Q: What does r2SCAN+rVV10 give for KCeAuTe₃ in #11?
A: The sizes of spin moments (with spin-orbit coupling, Ce) is 0.30 μB and the net spin moment (with spin-orbit coupling) is 0.00 μB per formula unit.

Q: What does r2SCAN+rVV10 give for Cs₃Sc₂PaSe₆ in #12?
A: The sizes of spin moments (with spin-orbit coupling, Pa) is 0.95 μB.

Task: estimate the r²SCAN result for Ca₈RhBi₂ in #12.
Answer: sizes of spin moments (with spin-orbit coupling, Rh) 0.17 μB and net spin moment (with spin-orbit coupling) 1.56 μB per formula unit

Q: What does r2SCAN+rVV10 give for NaAg₂OsCl₈ in #10?
A: The sizes of spin moments (with spin-orbit coupling, Os) is 1.22 μB.

Q: What does r²SCAN give for MnNi₂Pt in #123?
A: The sizes of spin moments (with spin-orbit coupling, Mn) is 3.72 μB, the sizes of spin moments (with spin-orbit coupling, Ni) is 0.80 μB, the sizes of spin moments (with spin-orbit coupling, Pt) is 0.29 μB and the net spin moment (with spin-orbit coupling) is 5.44 μB per formula unit.

Task: estimate the r2SCAN+rVV10 result for Cs2CeAcSe4 in P2/m.
Answer: sizes of spin moments (with spin-orbit coupling, Ce) 1.01 μB

Q: What does r2SCAN+U give for Bi₂NiCoO₆ in #14?
A: The sizes of spin moments (with spin-orbit coupling, Ni) is 1.63 μB and the net spin moment (with spin-orbit coupling) is 1.39 μB per formula unit.

Q: What does r²SCAN give for Fr2KYbF6 in Fm-3m?
A: The sizes of spin moments (with spin-orbit coupling, Yb) is 0.89 μB and the net spin moment (with spin-orbit coupling) is 0.92 μB per formula unit.

Q: What does r2SCAN+rVV10 give for RbFeNbTe3 in P21/m?
A: The sizes of spin moments (with spin-orbit coupling, Fe) is 2.95 μB, the sizes of spin moments (with spin-orbit coupling, Nb) is 0.71 μB and the net spin moment (with spin-orbit coupling) is 2.00 μB per formula unit.

Task: estimate the r²SCAN result for VW₂Ir₉ in #123.
Answer: sizes of spin moments (with spin-orbit coupling, V) 1.07 μB and net spin moment (with spin-orbit coupling) 0.88 μB per formula unit

Task: estimate the r2SCAN+rVV10 result for K₂U₂HfS₆ in #12.
Answer: sizes of spin moments (with spin-orbit coupling, U) 2.30 μB and net spin moment (with spin-orbit coupling) 5.77 μB per formula unit

Q: What does r2SCAN+U+rVV10 give for RbTlFe₂Cl₈ in #12?
A: The sizes of spin moments (with spin-orbit coupling, Fe) is 3.90 μB.

Q: What does r²SCAN give for ZrAuAl in #62?
A: The sizes of spin moments (with spin-orbit coupling, Zr) is 0.28 μB and the net spin moment (with spin-orbit coupling) is 0.51 μB per formula unit.

Q: What does r2SCAN+rVV10 give for KGdTeSe in #160?
A: The sizes of spin moments (with spin-orbit coupling, Gd) is 6.97 μB.

Task: estimate the r2SCAN+rVV10 result for MnTeSe in P3m1.
Answer: sizes of spin moments (with spin-orbit coupling, Mn) 3.51 μB, sizes of spin moments (with spin-orbit coupling, Te) 0.25 μB and net spin moment (with spin-orbit coupling) 3.12 μB per formula unit

Q: What does r²SCAN give for GdYbS3 in Cmcm?
A: The sizes of spin moments (with spin-orbit coupling, Gd) is 6.94 μB and the sizes of spin moments (with spin-orbit coupling, Yb) is 0.64 μB.

Task: estimate the r2SCAN+rVV10 result for Tl₃Ce₃PaS₈ in #166.
Answer: sizes of spin moments (with spin-orbit coupling, Ce) 0.99 μB and sizes of spin moments (with spin-orbit coupling, Pa) 0.77 μB

Task: estimate the r²SCAN result for HfV₂Mo in #71.
Answer: sizes of spin moments (with spin-orbit coupling, V) 1.29 μB and sizes of spin moments (with spin-orbit coupling, Mo) 0.41 μB

Task: estimate the r²SCAN result for GdY₂PtAu₂In₃ in #38.
Answer: sizes of spin moments (with spin-orbit coupling, Gd) 7.08 μB

Q: What does r2SCAN+U give for Ca₂CrTaO₆ in #87?
A: The sizes of spin moments (with spin-orbit coupling, Cr) is 2.37 μB.

Q: What does r2SCAN+U give for CrTa₂O₅N in #7?
A: The sizes of spin moments (with spin-orbit coupling, Cr) is 2.44 μB.

Q: What does r²SCAN give for Hf₄Co₃Ni in #166?
A: The sizes of spin moments (with spin-orbit coupling, Hf) is 0.18 μB, the sizes of spin moments (with spin-orbit coupling, Co) is 1.42 μB, the sizes of spin moments (with spin-orbit coupling, Ni) is 0.51 μB and the net spin moment (with spin-orbit coupling) is 2.07 μB per formula unit.

Task: estimate the r²SCAN result for Rb₃Pu₂O₇ in #139.
Answer: sizes of spin moments (with spin-orbit coupling, Pu) 2.21 μB

Q: What does r²SCAN give for HfMn₄Al₈ in #139?
A: The sizes of spin moments (with spin-orbit coupling, Hf) is 0.27 μB, the sizes of spin moments (with spin-orbit coupling, Mn) is 2.59 μB and the net spin moment (with spin-orbit coupling) is 9.46 μB per formula unit.